MgTaNbO6 (P-421m) by LAK (remark: doubtful: it includes the strain energy of another functional's geometry) -> formation energy -3.08 eV atom⁻¹
WTa3Si4 (Pmm2) by PBEsol (remark: doubtful: it includes the strain energy of another functional's geometry) -> formation energy -0.28 eV atom⁻¹
Ta2WMoSi8 (Cmm2) by r2SCAN -> formation energy -0.37 eV atom⁻¹
MoMn (Pm-3m) by PBEsol -> formation energy 0.13 eV atom⁻¹
3C-SiC (F-43m) by PBEsol -> formation energy -0.27 eV atom⁻¹ [experimental value: formation enthalpy -65.3 kJ/mol (β, cubic, 298 K)]
HfTiS4 (P-4m2) by r2SCAN (remark: doubtful: it includes the strain energy of another functional's geometry) -> formation energy -1.31 eV atom⁻¹
TlAu3NI (P3m1) by PET-OMAD-S (machine-learned potential) -> formation energy 0.42 eV atom⁻¹
BeCd4Zn3Te8 (Pm) by PET-MAD-S 1.6 (machine-learned potential) -> formation energy -0.54 eV atom⁻¹
MnGe3SSe3 (R3m) by SevenNet-0 (machine-learned potential) (remark: doubtful: it relaxed to a cell whose proportions differ from the given one's by over 8%) -> formation energy -0.21 eV atom⁻¹
ordered Hf0.2Ti0.8N (R-3m) by SevenNet-l3i5 (machine-learned potential) -> formation energy -1.76 eV atom⁻¹
Fe5NiTe6 (P-3m1) by PBE -> formation energy 0.02 eV atom⁻¹
ReMoO6 (Cmmm) by WC (remark: doubtful: it includes the strain energy of another functional's geometry) -> formation energy -1.80 eV atom⁻¹